Simulation summary

crystal, space group, system, functional, remark, formation enthalpy [eV]
Na3OCl, #221, "neutral point defect Vac_Na, 35-atom cell, chemical potentials of the pure elements", DFT (r2SCAN), doubtful: it includes the strain energy of another functional's geometry, 2.71